Simulation summary

| compound | system | theory | remark | result |
|---|---|---|---|---|
| amorphous Ta3N5 | one Ar atom, at one cell's bottleneck, in a ring of 5 Ta and 5 N atoms, centred 1.68 Å from the nearest atom of the undisturbed glass, closest contact Ar to N 2.50 Å | r2SCAN+rVV10 | not checked against measurements; a learned potential made the glass; bonds of the glass change; a lower path may be missing | permeation barrier (highest point on the lowest-barrier path through the glass, relative to the free gas) 4.80 eV; diffusion barrier (highest point on the lowest-barrier path through the glass, relative to the lowest-energy site) 4.73 eV; zero-point contribution to the permeation barrier 0.04 eV |
| amorphous Y2Si2O7 | one triplet O2 molecule, at one cell's bottleneck, centred 1.76 Å from the nearest atom of the undisturbed glass, closest contact O to O 2.29 Å | PBE0-D3(BJ) on r2SCAN+rVV10 geometries | not checked against measurements; a learned potential made the glass; the search can miss sites where the gas takes an electron or reacts; what the saddle joins is unconfirmed; the top is approximate, as no saddle converged | permeation barrier (highest point on the lowest-barrier path through the glass, relative to the free gas) 2.14 eV; diffusion barrier (highest point on the lowest-barrier path through the glass, relative to the lowest-energy site) 1.91 eV |
| Si₄₀O₇₀ model of amorphous SiOₓ with x = 1.75 | one HF molecule, at one cell's bottleneck, in a ring of 7 Si and 5 O atoms, centred 2 Å from the nearest atom of the undisturbed glass, closest contact H to O 1.42 Å | PBE0-D3(BJ) on r2SCAN+rVV10 geometries | not checked against measurements; the glass is a bond-switching model | permeation barrier (highest point on the lowest-barrier path through the glass, relative to the free gas) 0.47 eV; diffusion barrier (highest point on the lowest-barrier path through the glass, relative to the lowest-energy site) 0.95 eV |
| amorphous La2Si2O7 | one H2O molecule, at one cell's bottleneck, in a ring of 2 La, 3 Si and 5 O atoms, centred 1.29 Å from the nearest atom of the undisturbed glass, closest contact H to O 1.82 Å | rev-vdW-DF2 on r2SCAN+rVV10 geometries | not checked against measurements; a learned potential made the glass; bonds of the glass change; for the intact gas, which may also react with the glass; a lower path may be missing | permeation barrier (highest point on the lowest-barrier path through the glass, relative to the free gas) 0.81 eV |
| densified amorphous SiO2 | one NO molecule, at one cell's bottleneck, in a ring of 10 Si and 10 O atoms, centred 2.04 Å from the nearest atom of the undisturbed glass, closest contact N to O 2.23 Å | r2SCAN on r2SCAN+rVV10 geometries | not checked against measurements; the glass is a bond-switching model; the search can miss sites where the gas takes an electron or reacts | permeation barrier (highest point on the lowest-barrier path through the glass, relative to the free gas) 1.79 eV; diffusion barrier (highest point on the lowest-barrier path through the glass, relative to the lowest-energy site) 1.70 eV |
| LaAlO₃ with an amorphous structure | one He atom | r2SCAN+rVV10 | not checked against measurements; a learned potential made the glass; in some cells the top is approximate, as no saddle converged | overall permeation barrier along the optimal minimum-energy path (MEP) through the glass, referenced to the isolated gas species (5-cell median) 1.20 eV; activation energy for permeation with ZPE correction (peak of the most favourable route through the glass, measured from the free gas, median across 5 cells) 1.26 eV |
| Si₄₄O₆₆ model of amorphous SiOₓ with x = 1.5 | one triplet O2 molecule, at one cell's bottleneck, in a ring of 7 Si and 5 O atoms, centred 2.14 Å from the nearest atom of the undisturbed glass, closest contact O to O 2.55 Å | r2SCAN+rVV10 | not checked against measurements; the glass is a bond-switching model; the search can miss sites where the gas takes an electron or reacts | permeation barrier (highest point on the lowest-barrier path through the glass, relative to the free gas) 0.52 eV; diffusion barrier (highest point on the lowest-barrier path through the glass, relative to the lowest-energy site) 0.83 eV; zero-point contribution to the permeation barrier 0.05 eV |
| amorphous GeS2 | one Xe atom | PBE0-D3(BJ) on r2SCAN+rVV10 geometries | not checked against measurements; a learned potential made the glass; in some cells the barrier is only a lower bound for its path, or the top is approximate, as no saddle converged | overall permeation barrier along the optimal minimum-energy path (MEP) through the glass, referenced to the isolated gas species (5-cell median) 0.68 eV; overall diffusion barrier along the optimal minimum-energy path (MEP) through the glass, referenced to the lowest-energy site (5-cell median) 1.01 eV |
| GeO₂ with an amorphous structure | one triplet O2 molecule, at one cell's bottleneck, in a ring of 7 Ge and 7 O atoms, centred 2.24 Å from the nearest atom of the undisturbed glass, closest contact O to O 2.53 Å | PBE0-D3(BJ) on r2SCAN+rVV10 geometries | not checked against measurements; a learned potential made the glass; the search can miss sites where the gas takes an electron or reacts | permeation barrier (highest point on the lowest-barrier path through the glass, relative to the free gas) 0.62 eV; diffusion barrier (highest point on the lowest-barrier path through the glass, relative to the lowest-energy site) 0.80 eV |
| As₂Se₃ with an amorphous structure | one HF molecule, at the migration bottleneck of one glass model, centred 2.19 Å from the nearest atom before gas insertion, tightest contact 2.60 Å from guest H to host Se | PBE0-D3(BJ) on r2SCAN+rVV10 geometries | not checked against measurements; a learned potential made the glass; the gas only turns or shifts at the saddle; a lower path may be missing | permeation barrier (highest point on the lowest-barrier path through the glass, relative to the free gas) 0.09 eV; diffusion barrier (highest point on the lowest-barrier path through the glass, relative to the lowest-energy site) 0.54 eV |
| TiSi₂O₆ with an amorphous structure | one HCl molecule, at one cell's bottleneck, in a ring of 3 Ti, 4 Si and 7 O atoms, centred 2.14 Å from the nearest atom of the undisturbed glass, closest contact H to O 1.67 Å | r2SCAN on r2SCAN+rVV10 geometries | not checked against measurements; a learned potential made the glass; for the intact gas, which may also react with the glass | permeation barrier (highest point on the lowest-barrier path through the glass, relative to the free gas) 1.32 eV; diffusion barrier (highest point on the lowest-barrier path through the glass, relative to the lowest-energy site) 1.57 eV |
| amorphous Hf2Si2O5N2 | one N2 molecule, at one cell's bottleneck, in a ring of 2 Hf, 4 Si, 2 N and 4 O atoms, centred 1.79 Å from the nearest atom of the undisturbed glass, closest contact N to O 2.28 Å | rev-vdW-DF2 on r2SCAN+rVV10 geometries | not checked against measurements; a learned potential made the glass; for the intact gas, which may also react with the glass | permeation barrier (highest point on the lowest-barrier path through the glass, relative to the free gas) 2.81 eV; diffusion barrier (highest point on the lowest-barrier path through the glass, relative to the lowest-energy site) 2.63 eV |
| Sc₂O₃ with an amorphous structure | one triplet O2 molecule, at one cell's bottleneck, in a ring of 4 Sc and 4 O atoms, centred 1.1 Å from the nearest atom of the undisturbed glass, closest contact O to Sc 2.21 Å | r2SCAN on r2SCAN+rVV10 geometries | not checked against measurements; a learned potential made the glass; bonds of the glass change; the search can miss sites where the gas takes an electron or reacts; for the intact gas, which may also react with the glass; the gas is partly an ion, which semilocal DFT favours; some of the gas's spin passes to the glass; one of the path's saddles is unconfirmed, so the barrier may be too low; a lower path may be missing | permeation barrier (highest point on the lowest-barrier path through the glass, relative to the free gas) 3.46 eV; diffusion barrier (highest point on the lowest-barrier path through the glass, relative to the lowest-energy site) 2.50 eV |
| Na₂Si₂O₅ with an amorphous structure | one Ar atom | rev-vdW-DF2 on r2SCAN+rVV10 geometries | not checked against measurements; a learned potential made the glass | overall permeation barrier along the optimal minimum-energy path (MEP) through the glass, referenced to the isolated gas species (5-cell median) 1.85 eV; overall diffusion barrier along the optimal minimum-energy path (MEP) through the glass, referenced to the lowest-energy site (5-cell median) 1.53 eV |